Task: estimate the r2SCAN+U result for TaHfCrO6 (P42nm) (at 600 K).
Answer: median free path ℓ of the phonons that carry heat 26 nm, median velocity of the phonons responsible for heat conduction 3.2 km/s and median lifetime of heat-carrying phonons 6.3 ps

Task: estimate the r2SCAN+rVV10 result for AlGeSe3 (P-31m) (at 600 K).
Answer: median free path ℓ of the phonons that carry heat 37 nm, median velocity of the phonons responsible for heat conduction 2.8 km/s and median lifetime of heat-carrying phonons 9.4 ps

Q: What does r2SCAN+U give for Fe4NiZnO8 (R3m) (at 300 K)?
A: The median free path ℓ of the phonons that carry heat is 180 nm, the median velocity of the phonons responsible for heat conduction is 3.8 km/s and the median lifetime of heat-carrying phonons is 42 ps.

Task: estimate the r2SCAN result for ZnP (P-1) (at 600 K).
Answer: median free path ℓ of the phonons that carry heat 20 nm, median velocity of the phonons responsible for heat conduction 2.9 km/s and median lifetime of heat-carrying phonons 7.0 ps

Q: What does r2SCAN+U give for ZnFeC2O6 (P-1) (at 300 K)?
A: The median free path ℓ of the phonons that carry heat is 15 nm, the median velocity of the phonons responsible for heat conduction is 3.2 km/s and the median lifetime of heat-carrying phonons is 3.9 ps.

Task: estimate the r2SCAN+rVV10 result for BaBi2O4 (C2/m) (at 300 K).
Answer: median free path ℓ of the phonons that carry heat 10 nm, median velocity of the phonons responsible for heat conduction 1.7 km/s and median lifetime of heat-carrying phonons 6.7 ps

Task: estimate the r2SCAN result for La3Ca2Sb3O14 (R-3m) (at 600 K).
Answer: median free path ℓ of the phonons that carry heat 9.6 nm, median velocity of the phonons responsible for heat conduction 3.4 km/s and median lifetime of heat-carrying phonons 2.7 ps

Task: estimate the r2SCAN result for PtRhF6 (P-1) (at 300 K).
Answer: median free path ℓ of the phonons that carry heat 30 nm, median velocity of the phonons responsible for heat conduction 2.8 km/s and median lifetime of heat-carrying phonons 9.6 ps

Q: What does r2SCAN give for BaKB5O9 (P21/c) (at 300 K)?
A: The median free path ℓ of the phonons that carry heat is 11 nm, the median velocity of the phonons responsible for heat conduction is 2.1 km/s and the median lifetime of heat-carrying phonons is 5.1 ps.

Q: What does r2SCAN give for HfPdSr2O6 (P21/c) (at 600 K)?
A: The median free path ℓ of the phonons that carry heat is 7.7 nm, the median velocity of the phonons responsible for heat conduction is 2.9 km/s and the median lifetime of heat-carrying phonons is 2.5 ps.

Q: What does r2SCAN+rVV10 give for BiBa4SbO (I4mm) (at 600 K)?
A: The median free path ℓ of the phonons that carry heat is 8.8 nm, the median velocity of the phonons responsible for heat conduction is 1.6 km/s and the median lifetime of heat-carrying phonons is 5.2 ps.

Task: estimate the r2SCAN result for Na2GeTeO6 (P-31c) (at 300 K).
Answer: median free path ℓ of the phonons that carry heat 34 nm, median velocity of the phonons responsible for heat conduction 3.4 km/s and median lifetime of heat-carrying phonons 8.8 ps

Q: What does r2SCAN+rVV10 give for Sn2Ca3S7 (P63) (at 300 K)?
A: The median free path ℓ of the phonons that carry heat is 51 nm, the median velocity of the phonons responsible for heat conduction is 2.5 km/s and the median lifetime of heat-carrying phonons is 16 ps.

Q: What does r2SCAN+rVV10 give for Ga2Te2Se (Cc) (at 300 K)?
A: The median free path ℓ of the phonons that carry heat is 50 nm, the median velocity of the phonons responsible for heat conduction is 1.6 km/s and the median lifetime of heat-carrying phonons is 29 ps.

Q: What does r2SCAN give for MgGeTeO6 (P-31c) (at 300 K)?
A: The median free path ℓ of the phonons that carry heat is 45 nm, the median velocity of the phonons responsible for heat conduction is 3.7 km/s and the median lifetime of heat-carrying phonons is 10 ps.

Q: What does r2SCAN+rVV10 give for In3AsS3 (Cm) (at 300 K)?
A: The median free path ℓ of the phonons that carry heat is 29 nm, the median velocity of the phonons responsible for heat conduction is 1.7 km/s and the median lifetime of heat-carrying phonons is 18 ps.

Task: estimate the r2SCAN result for Hf2ON2 (I4/mmm) (at 300 K).
Answer: median free path ℓ of the phonons that carry heat 120 nm, median velocity of the phonons responsible for heat conduction 3.2 km/s and median lifetime of heat-carrying phonons 37 ps

Q: What does r2SCAN+rVV10 give for GeAsP (P21) (at 600 K)?
A: The median free path ℓ of the phonons that carry heat is 93 nm, the median velocity of the phonons responsible for heat conduction is 2.6 km/s and the median lifetime of heat-carrying phonons is 30 ps.

Q: What does r2SCAN give for CuAuF4 (P-1) (at 300 K)?
A: The median free path ℓ of the phonons that carry heat is 6.6 nm, the median velocity of the phonons responsible for heat conduction is 1.5 km/s and the median lifetime of heat-carrying phonons is 4.3 ps.

Q: What does r2SCAN give for Ti4CaO9 (P4/n) (at 300 K)?
A: The median free path ℓ of the phonons that carry heat is 22 nm, the median velocity of the phonons responsible for heat conduction is 2.8 km/s and the median lifetime of heat-carrying phonons is 6.9 ps.

Q: What does r2SCAN+U give for inverse trirutile Cr2TeO6 (at 600 K)?
A: The median free path ℓ of the phonons that carry heat is 49 nm, the median velocity of the phonons responsible for heat conduction is 4.2 km/s and the median lifetime of heat-carrying phonons is 9.9 ps.

Q: What does r2SCAN+rVV10 give for ZnSr2AsP (Cmc21) (at 300 K)?
A: The median free path ℓ of the phonons that carry heat is 22 nm, the median velocity of the phonons responsible for heat conduction is 2.3 km/s and the median lifetime of heat-carrying phonons is 7.7 ps.

Task: estimate the r2SCAN+U+rVV10 result for VOBr (Pmmn) (at 300 K).
Answer: median free path ℓ of the phonons that carry heat 21 nm, median velocity of the phonons responsible for heat conduction 2.8 km/s and median lifetime of heat-carrying phonons 7.9 ps

Task: estimate the r2SCAN result for MoZnN2 (P63mc) (at 300 K).
Answer: median free path ℓ of the phonons that carry heat 25 nm, median velocity of the phonons responsible for heat conduction 4.0 km/s and median lifetime of heat-carrying phonons 5.4 ps